Crystal & Case & Functional & Remark & Result \\
\hline
substitutional chlorine impurity (Cl_O) in amorphous InGaZnO4 prepared by melt quenching at 270 K/ps & O site, d(O–Zn) = 1.87, 1.98 Å and d(O–In) = 2.08, 2.22 Å in the pristine structure & r2SCAN meta-GGA & a learned potential made the glass; not checked against measurements; one site in one model; one of its charges may have a lower form; includes a lasting rearrangement of the glass & charge-state transition level (+/-) under the CBM -0.91 eV \\
F_O defect in a-In-Ga-Zn-O with a cation ratio of In:Ga:Zn = 1:3:2 & O site, first coordination shell in the undefected structure: 3 Ga at 1.87, 1.87, 1.88 Å & DD-PBE0 & a learned potential made the glass; not checked against measurements; one site in one model; one of its charges may have a lower form & charge-state transition level (+/-) under the CBM -0.25 eV \\
O_i in a-In2O3 & site where the 0 charge state forms a peroxide anion, one O coordinated to three In at 2.17, 2.46 and 2.46 Å, the other to two In at 2.12 and 2.22 Å & HSE06 (relaxed in HSE06) & a learned potential made the glass; not checked against measurements, and a related check on crystals missed; one site in one model; may include the glass's own relaxation; includes a lasting rearrangement of the glass & charge-state transition level (0/-) under the CBM 0.46 eV; charge-state transition level (0/2-) referenced to the VBM 1.34 eV; charge-state transition level (0/-) referenced to the VBM 1.61 eV \\